Within transition-state theory on rev-vdW-DF2//r2SCAN+rVV10, bis(ethylcyclopentadienyl)ruthenium adsorbed on Si0.5Ge0.5(100)-(2×1), with one H on each dimer atom (1.22 nm² cell) (remark: not checked against measurements; one random arrangement of the alloy) is found to have a k$_B$ T² d ln k$_{des}$/dT for molecular desorption at 250 °C of 0.52 eV, a log10(k$_{des}$/s⁻¹) for molecular desorption at 150 °C of 11.0, a log10(k$_{des}$/s⁻¹) for molecular desorption at 250 °C of 12.2 and a log10(k$_{des}$/s⁻¹) for molecular desorption at 350 °C of 13.0.
(cyclopentadienyl)tris(dimethylamido)zirconium adsorbed on clean TiN(100) surface (1.16 nm² periodic slab model) was studied in transition-state theory on optB88-vdW//r2SCAN+rVV10 (remark: not checked against measurements; crowded by its periodic images), where its k$_B$ T² d ln k$_{des}$/dT for molecular desorption at 250 °C equals 2.13 eV, its log10(k$_{des}$/s⁻¹) for molecular desorption at 150 °C equals -2.0, its log10(k$_{des}$/s⁻¹) for molecular desorption at 250 °C equals 2.9, its log10(k$_{des}$/s⁻¹) for molecular desorption at 350 °C equals 6.2 and its log10(k$_{des}$/s⁻¹) for molecular desorption at 450 °C equals 8.5.
Within transition-state theory on HSE06-D3(BJ)//r2SCAN+rVV10, bis(N,N'-diisopropylacetamidinato)manganese adsorbed on a-SiO$_2$ slab with 4.1 surface OH per nm² (1.45 nm² periodic slab model) (remark: not checked against measurements; one patch of a glass that a learned potential made; the slab has a lower form) is found to have a k$_B$ T² d ln k$_{des}$/dT for molecular desorption at 250 °C of 1.90 eV, a log10(k$_{des}$/s⁻¹) for molecular desorption at 150 °C of -1.0, a log10(k$_{des}$/s⁻¹) for molecular desorption at 250 °C of 3.4, a log10(k$_{des}$/s⁻¹) for molecular desorption at 350 °C of 6.3 and a log10(k$_{des}$/s⁻¹) for molecular desorption at 450 °C of 8.4.
Within transition-state theory on rev-vdW-DF2//r2SCAN+rVV10, HfCl4 adsorbed on a full inhibitor layer of HCOOH (bound by HCOOH + OH* → CHO2* + H2O; 6.7 per nm²) on a-HfO$_2$ slab with 6.7 surface OH per nm² (1.19 nm² periodic slab model) (remark: not checked against measurements; one patch of a glass that a learned potential made; with estimated vibrations) is found to have a k$_B$ T² d ln k$_{des}$/dT for molecular desorption at 250 °C of 0.93 eV, a log10(k$_{des}$/s⁻¹) for molecular desorption at 150 °C of 7.6, a log10(k$_{des}$/s⁻¹) for molecular desorption at 250 °C of 9.7 and a log10(k$_{des}$/s⁻¹) for molecular desorption at 350 °C of 11.1.
H2 adsorbed on a full inhibitor layer of diethyl sulfide (bound by Et2S → C2H5S* + C2H5*; 2.5 per nm²) on bare Ru(0001) (1.57 nm² cell) was studied in transition-state theory on optB88-vdW//r2SCAN+rVV10 (remark: r2SCAN+rVV10 missed its lab check on layers' densities and losses; a bond of the adsorbed molecule is much longer than in the gas; the reference surface relaxed to a lower form), where its k$_B$ T² d ln k$_{des}$/dT for molecular desorption at 250 °C equals 0.23 eV, its log10(k$_{des}$/s⁻¹) for molecular desorption at 150 °C equals 11.7, its log10(k$_{des}$/s⁻¹) for molecular desorption at 250 °C equals 12.3, its log10(k$_{des}$/s⁻¹) for molecular desorption at 350 °C equals 12.6 and its log10(k$_{des}$/s⁻¹) for molecular desorption at 450 °C equals 12.9.
Within transition-state theory on HSE06-D3(BJ)//r2SCAN+rVV10, tetrakis(dimethylamido)hafnium adsorbed on a full inhibitor layer of bis(dimethylamino)dimethylsilane (bound by SiMe2(NMe2)2 + H* → SiC4H12N* + C2H7N; 2.0 per nm²) on amorphous MoO3 with 4.1 OH per nm² (a model of molybdenum's native oxide) (1.46 nm² cell) (remark: not checked against measurements; one patch of a glass that a learned potential made; with estimated vibrations) is found to have a k$_B$ T² d ln k$_{des}$/dT for molecular desorption at 250 °C of 1.09 eV, a log10(k$_{des}$/s⁻¹) for molecular desorption at 150 °C of 7.5, a log10(k$_{des}$/s⁻¹) for molecular desorption at 250 °C of 10.0 and a log10(k$_{des}$/s⁻¹) for molecular desorption at 350 °C of 11.6.
MoCl5 adsorbed on a full inhibitor layer of aniline (bound by aniline → C6H6N* + ½ H2; 3.9 per nm²) on bare Cu(100) (1.01 nm² cell) was studied in transition-state theory on optB88-vdW//r2SCAN+rVV10 (remark: not checked against measurements; it binds more strongly between the inhibitors; rates may be too high at low temperature; the adsorbed precursor is ionized, so this holds only at about one per cell; with estimated vibrations), where its k$_B$ T² d ln k$_{des}$/dT for molecular desorption at 400 °C equals 1.11 eV, its log10(k$_{des}$/s⁻¹) for molecular desorption at 250 °C equals 6.2, its log10(k$_{des}$/s⁻¹) for molecular desorption at 400 °C equals 8.6 and its log10(k$_{des}$/s⁻¹) for molecular desorption at 550 °C equals 10.1.
Bis(diethylamino)silane adsorbed on a full inhibitor layer of aniline (bound by aniline → C6H6N* + ½ H2; 2.7 per nm²) on W(110) (clean surface) (1.48 nm² periodic slab model) was studied in transition-state theory on rev-vdW-DF2//r2SCAN+rVV10 (remark: not checked against measurements; with estimated vibrations), where its k$_B$ T² d ln k$_{des}$/dT for molecular desorption at 250 °C equals 0.65 eV, its log10(k$_{des}$/s⁻¹) for molecular desorption at 150 °C equals 11.1 and its log10(k$_{des}$/s⁻¹) for molecular desorption at 250 °C equals 12.6.